Computed values

aqueous [NbO(C3H2O4)(OH)2(H2O)]⁻, octahedral, singlet, ligand bound by 2 carboxyl O; ligand, in any protonation state: malonate by B3LYP-D4/C-PCM with 12 explicit outer waters => Nb–O(ligand carboxyl) bond distance (mean) 2.112 Å, mean distance from niobium to its oxo oxygen atoms 1.739 Å, d_avg(Nb–OH) 1.954 Å, d_avg(Nb–OH₂) 2.425 Å, number of hydrogen bonds donated to outer-sphere water molecules 4, number of hydrogen bonds accepted from outer-sphere water molecules 9